First-principles data

HSE06 run on FeOCl (P2/c), Se substituting for Cl, 1 in 12 finished: net spin moment of the cell = 1 μB, largest spin moment on one atom = 3.922 μB
LDA run on Sn4Pb6Se3STe6 (C2) finished: energy of formation = -0.37 eV/atom
GFN1-xTB (tight binding) run on Ti3TeS2Se3, 2D sheet (remark: doubtful: so small a gap may close between the k-points) finished: calculated band gap = 0.02 eV
PBE run on Ir3RuO8 (Cmmm), V_O⁰ (site 1 of 3), 24-atom host supercell, chemical potentials taken from the elemental phases finished: defect formation energy = 3.25 eV